Compound; Space group; System; Theory; DOS near E_F (about ±0.2 eV) [states/eV per atom]; Strain energy per atom [meV per atom]; Tension-positive uniaxial stress [GPa]
orthorhombic GeSi4C; Imm2; +2% [001] uniaxial strain, lateral dimensions fixed; LDA; 0.061; 4.004; 3.840